Calculated properties

Sn2CaAs [P4/mmm] by HSE06 → enthalpy of formation -0.35 eV atom⁻¹